Calculated properties

PBEsol+D3(BJ) predicts that monoclinic BeZnTe$_2$(010) (space group Cm) (6.2 Å thin film) has an electron affinity of 3.57 eV.